Calculated properties

Task: estimate the optB88-vdW on rev-vdW-DF2 geometries result for an ordered monolayer of the amine C18H39N (R-NH2 → RNH2*, R = octadecyl) on bare Rh(111) surface (remark: not checked against measurements; a small difference, which magnifies errors).
Answer: incremental reaction energy per added molecule (4.02 → 4.60 nm⁻², negative if exothermic) -2.2 eV and incremental reaction energy per added molecule (4.60 → 5.36 nm⁻², negative if exothermic) -2.0 eV

Q: What does rev-vdW-DF2 give for an ordered monolayer of the amine C4H11N (R-NH2 → RNH2*, R = butyl) on bare β-Ga₂O₃(010) (remark: not checked against measurements; the uncoated surface has a lower, rebuilt form; a small difference, which magnifies errors; at one density or more, includes a rearrangement of the surface)?
A: The incremental reaction energy per added molecule (1.46 → 2.91 nm⁻², negative if exothermic) is -1.8 eV and the incremental reaction energy per added molecule (2.91 → 4.37 nm⁻², negative if exothermic) is -1.5 eV.

Q: What does rev-vdW-DF2 give for an ordered monolayer of the carboxylic acid C13H26O2 (R-COOH → RCOO* + H*, R = dodecyl, H* on a surface anion) on bare rutile SnO2(110) (remark: not checked against measurements; sensitive to the slab's thickness; a small difference, which magnifies errors; at one density or more, not every molecule is bonded to the surface; at one density or more, protons moved, so the layer isn't quite the equation's product)?
A: The incremental reaction energy per added molecule (3.11 → 4.66 nm⁻², negative if exothermic) is -1.8 eV.

Q: What does BEEF-vdW on rev-vdW-DF2 geometries give for an ordered monolayer of the amine C12H27N (R-NH2 → RNH2*, R = dodecyl) on bare rutile GeO2(110) (remark: not checked against measurements; sensitive to the slab's thickness; a small difference, which magnifies errors)?
A: The incremental reaction energy per added molecule (2.80 → 3.74 nm⁻², negative if exothermic) is -1.3 eV.